When one triplet O2 molecule in amorphous GeO₂ network is calculated with transition-state theory on r²SCAN on r²SCAN+rVV10 geometries (remark: not checked against measurements; a learned potential made the glass; the search can miss sites where the gas takes an electron or reacts; uncertain by an order of magnitude or more; a real film may be far more permeable; in some cells the barrier is only a lower bound for its path), the dilute-gas permeability at 25 °C (log10 of the value in mol/(m s Pa), median of 5 cells) is -27.2, the dilute-gas permeability at 200 °C (log10 of the value in mol/(m s Pa), median of 5 cells) is -22.8 and the dilute-gas permeability at 400 °C (log10 of the value in mol/(m s Pa), median of 5 cells) is -20.4. When one H2 molecule in amorphous As₂Se₃ network is calculated with transition-state theory on PBE0-D3(BJ) on r²SCAN+rVV10 geometries (remark: not checked against measurements; a learned potential made the glass; uncertain by an order of magnitude or more; a real film may be far more permeable; in some cells a lower path may be missing, or the top is approximate, as no saddle converged), the dilute-gas permeability at 25 °C (log10 of the value in mol/(m s Pa), median of 5 cells) is -20.7, the dilute-gas permeability at 200 °C (log10 of the value in mol/(m s Pa), median of 5 cells) is -17.7 and the dilute-gas permeability at 400 °C (log10 of the value in mol/(m s Pa), median of 5 cells) is -16.1. We ran transition-state theory on r²SCAN+rVV10 on one Ar atom in amorphous MgSiO3 (at one cell's bottleneck, in a ring of 3 Mg, 3 Si and 6 O atoms, centred 2.03 Å from the nearest atom of the undisturbed glass, closest contact Ar to O 2.60 Å) (remark: not checked against measurements; a learned potential made the glass; bonds of the glass change; one of the path's saddles is unconfirmed, so the barrier may be too low; a lower path may be missing; uncertain by an order of magnitude or more; a real film may be far more permeable) and found that its decadic logarithm of the gas permeability coefficient in mol·m⁻¹·s⁻¹·Pa⁻¹ for that cell at infinite dilution and 25 °C is -80.0, its decadic logarithm of the gas permeability coefficient in mol·m⁻¹·s⁻¹·Pa⁻¹ for that cell at infinite dilution and 200 °C is -55.5, its decadic logarithm of the gas permeability coefficient in mol·m⁻¹·s⁻¹·Pa⁻¹ for that cell at infinite dilution and 400 °C is -43.1 and its decadic logarithm of the gas permeability coefficient in mol·m⁻¹·s⁻¹·Pa⁻¹ for that cell at infinite dilution and 900 °C is -30.5. We ran transition-state theory on r²SCAN+rVV10 on one Ne atom in amorphous Zr₂Al₂O₇ network (at one cell's bottleneck, in a ring of 4 Al, 1 Zr and 5 O atoms, centred 0.91 Å from the nearest atom of the undisturbed glass, closest contact Ne to O 2.24 Å) (remark: not checked against measurements; a learned potential made the glass; bonds of the glass change; uncertain by an order of magnitude or more; a real film may be far more permeable) and found that its decadic logarithm of the gas permeability coefficient in mol·m⁻¹·s⁻¹·Pa⁻¹ for that cell at infinite dilution and 25 °C is -68.5, its decadic logarithm of the gas permeability coefficient in mol·m⁻¹·s⁻¹·Pa⁻¹ for that cell at infinite dilution and 200 °C is -48.5 and its decadic logarithm of the gas permeability coefficient in mol·m⁻¹·s⁻¹·Pa⁻¹ for that cell at infinite dilution and 400 °C is -38.3. We ran transition-state theory on r²SCAN+rVV10 on one HCl molecule in bond-switching model of amorphous SiO₂ at normal density (at one cell's bottleneck, in a ring of 7 Si and 7 O atoms, centred 2.27 Å from the nearest atom of the undisturbed glass, closest contact H to O 1.92 Å) (remark: not checked against measurements; the glass is a bond-switching model; may hold only below about 10^5 Pa; the top is approximate, as no saddle converged; uncertain by an order of magnitude or more; a real film may be far more permeable) and found that its decadic logarithm of the gas permeability coefficient in mol·m⁻¹·s⁻¹·Pa⁻¹ for that cell at infinite dilution and 25 °C is -33.5. We ran transition-state theory on r²SCAN+rVV10 on one CO molecule in amorphous TiSi₂O₆ network (remark: not checked against measurements; a learned potential made the glass; uncertain by an order of magnitude or more; a real film may be far more permeable) and found that its dilute-gas permeability at 25 °C (log10 of the value in mol/(m s Pa), median of 5 cells) is -32.3, its dilute-gas permeability at 200 °C (log10 of the value in mol/(m s Pa), median of 5 cells) is -26.2, its dilute-gas permeability at 400 °C (log10 of the value in mol/(m s Pa), median of 5 cells) is -23.0 and its dilute-gas permeability at 900 °C (log10 of the value in mol/(m s Pa), median of 5 cells) is -19.7. We ran transition-state theory on r²SCAN+rVV10 on one Cl2 molecule in SiO₂ glass with six Si atoms per OH group (represented by Si₃₆O₇₅H₆) (at the bottleneck of one simulation cell, centered 2.2 Å from the nearest atom of the unperturbed glass, shortest guest–host contact Cl···H 2.75 Å) (remark: not checked against measurements; the glass is a bond-switching model; uncertain by an order of magnitude or more; a real film may be far more permeable) and found that its decadic logarithm of the gas permeability coefficient in mol·m⁻¹·s⁻¹·Pa⁻¹ for that cell at infinite dilution and 200 °C is -23.5 and its decadic logarithm of the gas permeability coefficient in mol·m⁻¹·s⁻¹·Pa⁻¹ for that cell at infinite dilution and 400 °C is -21.3. We ran transition-state theory on r²SCAN on r²SCAN+rVV10 geometries on one Kr atom in amorphous Y₂Si₂O₇ network (remark: not checked against measurements; a learned potential made the glass; uncertain by an order of magnitude or more; a real film may be far more permeable; in some cells a lower path may be missing, or counted from a lower form of the glass) and found that its dilute-gas permeability at 25 °C (log10 of the value in mol/(m s Pa), median of 5 cells) is -97.4, its dilute-gas permeability at 200 °C (log10 of the value in mol/(m s Pa), median of 5 cells) is -66.7, its dilute-gas permeability at 400 °C (log10 of the value in mol/(m s Pa), median of 5 cells) is -51.2 and its dilute-gas permeability at 900 °C (log10 of the value in mol/(m s Pa), median of 5 cells) is -35.5. We ran transition-state theory on r²SCAN+rVV10 on one HF molecule in amorphous SiOₓ with x = 1.75 (modelled as Si40O70) (at one cell's bottleneck, in a ring of 7 Si and 5 O atoms, centred 2 Å from the nearest atom of the undisturbed glass, closest contact H to O 1.42 Å) (remark: not checked against measurements; the glass is a bond-switching model; uncertain by an order of magnitude or more; a real film may be far more permeable) and found that its decadic logarithm of the gas permeability coefficient in mol·m⁻¹·s⁻¹·Pa⁻¹ for that cell at infinite dilution and 200 °C is -18.9, its decadic logarithm of the gas permeability coefficient in mol·m⁻¹·s⁻¹·Pa⁻¹ for that cell at infinite dilution and 400 °C is -17.8 and its decadic logarithm of the gas permeability coefficient in mol·m⁻¹·s⁻¹·Pa⁻¹ for that cell at infinite dilution and 900 °C is -16.7. We ran transition-state theory on rev-vdW-DF2 on r²SCAN+rVV10 geometries on one N2 molecule in amorphous Nb2O5 (remark: not checked against measurements; a learned potential made the glass; uncertain by an order of magnitude or more; a real film may be far more permeable; in some cells a lower path may be missing) and found that its dilute-gas permeability at 25 °C (log10 of the value in mol/(m s Pa), median of 5 cells) is -50.9, its dilute-gas permeability at 200 °C (log10 of the value in mol/(m s Pa), median of 5 cells) is -37.8 and its dilute-gas permeability at 400 °C (log10 of the value in mol/(m s Pa), median of 5 cells) is -31.2. We ran transition-state theory on r²SCAN+rVV10 on one He atom in amorphous GeSe (at one cell's bottleneck, in a ring of 11 Ge and 5 Se atoms, centred 2.15 Å from the nearest atom of the undisturbed glass, closest contact He to Se 2.54 Å) (remark: not checked against measurements; a learned potential made the glass; uncertain by an order of magnitude or more; a real film may be far more permeable) and found that its decadic logarithm of the gas permeability coefficient in mol·m⁻¹·s⁻¹·Pa⁻¹ for that cell at infinite dilution and 25 °C is -24.7, its decadic logarithm of the gas permeability coefficient in mol·m⁻¹·s⁻¹·Pa⁻¹ for that cell at infinite dilution and 200 °C is -20.5 and its decadic logarithm of the gas permeability coefficient in mol·m⁻¹·s⁻¹·Pa⁻¹ for that cell at infinite dilution and 400 °C is -18.4. When one N2 molecule in amorphous TiO2 is calculated with transition-state theory on r²SCAN+rVV10 (remark: not checked against measurements; a learned potential made the glass; uncertain by an order of magnitude or more; a real film may be far more permeable; in some cells the gas only turns or shifts at the saddle, or the barrier is only a lower bound for its path, or a lower path may be missing, or one of the path's saddles is unconfirmed, so the barrier may be too low), the dilute-gas permeability at 25 °C (log10 of the value in mol/(m s Pa), median of 5 cells) is -84.0, the dilute-gas permeability at 200 °C (log10 of the value in mol/(m s Pa), median of 5 cells) is -58.9 and the dilute-gas permeability at 400 °C (log10 of the value in mol/(m s Pa), median of 5 cells) is -46.1. We ran transition-state theory on r²SCAN+rVV10 on one H2O molecule in amorphous GeS2 (remark: not checked against measurements; a learned potential made the glass; uncertain by an order of magnitude or more; a real film may be far more permeable; in some cells a lower path may be missing, or what the saddle joins is unconfirmed, or the barrier is only a lower bound for its path, or one of the path's saddles is unconfirmed, so the barrier may be too low, or the top is approximate, as no saddle converged) and found that its dilute-gas permeability at 200 °C (log10 of the value in mol/(m s Pa), median of 5 cells) is -15.0 and its dilute-gas permeability at 400 °C (log10 of the value in mol/(m s Pa), median of 5 cells) is -15.0. We ran transition-state theory on r²SCAN on r²SCAN+rVV10 geometries on one H2 molecule in amorphous GeSe₂ network (remark: not checked against measurements; a learned potential made the glass; uncertain by an order of magnitude or more; a real film may be far more permeable) and found that its dilute-gas permeability at 25 °C (log10 of the value in mol/(m s Pa), median of 5 cells) is -20.3, its dilute-gas permeability at 200 °C (log10 of the value in mol/(m s Pa), median of 5 cells) is -17.4 and its dilute-gas permeability at 400 °C (log10 of the value in mol/(m s Pa), median of 5 cells) is -15.8. When one NH3 molecule in silicon-rich hydrogenated amorphous silicon nitride (SiN:H) with 13% H (modelled as Si52N56H16) is calculated with transition-state theory on PBE0-D3(BJ) on r²SCAN+rVV10 geometries (remark: not checked against measurements; the glass is a bond-switching model; may hold only below about 10^5 Pa; for the intact gas, which may also react with the glass; uncertain by an order of magnitude or more; a real film may be far more permeable; in some cells the gas only turns or shifts at the saddle, or a lower path may be missing, or the gas reacts beyond the saddle, or one of the path's saddles is unconfirmed, so the barrier may be too low), the dilute-gas permeability at 25 °C (log10 of the value in mol/(m s Pa), median of 5 cells) is -67.1.